Calculated properties

[r2SCAN meta-GGA] Au8In2Si (Cm): electron occupation of the 3p subshell per silicon atom = 2.9, Si 3p-band center vs. EF (occupied states) = -4.63 eV
[r2SCAN meta-GGA] LaAcO2Te (I4mm, tetragonal): E_f = -3.29 eV/atom
[r²SCAN+U] YbMnSi2O7 (C2): electron occupation of the 5d subshell per ytterbium atom = 1.1, Yb 5d-band center vs. EF (occupied states) = -4.20 eV, electron occupation of the 4f subshell per ytterbium atom = 13, Yb 4f-band center vs. EF (occupied states) = -2.14 eV, electron occupation of the 3d subshell per manganese atom = 4.9, Mn 3d-band center vs. EF (occupied states) = -3.88 eV
[r2SCAN meta-GGA] Nb2MoRu5B2 (niobium molybdenum ruthenium boride) (P4/mbm, tetragonal): electron occupation of the 2p subshell per boron atom = 2.4, B 2p-band center vs. EF (occupied states) = -4.78 eV
[HSE06 hybrid DFT] TiCl2F (Immm, orthorhombic): magnitude of the largest Ti magnetic moment within atomic spheres = 0.68 μB
[r²SCAN+rVV10] SnAsSe3 (P6_3mc, hexagonal): ρ × λ (worst axis) = 28.5 ×10⁻¹⁶ Ω m²
[HSE06 hybrid DFT] Rb5CuO2(CO3) (Pmm2, orthorhombic): theoretical minimum direct energy gap = 2.21 eV, theoretical band gap including spin-orbit coupling = 2.19 eV
[r2SCAN meta-GGA] intermetallic UPdCu4 (F-43m, cubic): electron occupation of the 6d subshell per uranium atom = 3.3, U 6d-band center vs. EF (occupied states) = -3.11 eV, electron occupation of the 5f subshell per uranium atom = 2.9, U 5f-band center vs. EF (occupied states) = -0.71 eV, electron occupation of the 4d subshell per palladium atom = 9.3, Pd 4d-band center vs. EF (occupied states) = -2.96 eV
[r²SCAN+U+rVV10] Pb2MnBr6 (C2/m): magnitude of the Mn spin magnetic moment with spin-orbit coupling = 4.57 μB
[r²SCAN+rVV10] Sb2Po2Se (R-3m, rhombohedral): average Bader volume of Sb = 25.9 Å³, average Bader volume of Po = 40.4 Å³, average Bader volume of Se = 28.2 Å³
[r2SCAN meta-GGA] Ga11O15N (P1): elastic stiffness constant C44 = 124 GPa, elastic stiffness constant C55 = 118 GPa, elastic stiffness constant C66 = 57.9 GPa, elastic stiffness constant C14 = 0.2 GPa, elastic stiffness constant C15 = 22.0 GPa, elastic stiffness constant C16 = -1.1 GPa
[r2SCAN meta-GGA] Nb3S4 (niobium sulfide) (P6_3/m, hexagonal): mean Bader effective charge QB of Nb = 1.43 e, mean Bader effective charge QB of S = -1.07 e